DFT results

Formula & System & Theory & Strain-induced change in total energy [meV per atom] & avg. in-plane stress (+ = tension) [GPa] \\
\hline
α-Si$_3$N$_4$ & under biaxial strain of +2% in the (0001) plane, other dimensions fixed & MACE-MPA-0 (machine-learned potential) & 13.94 & 10.11 \\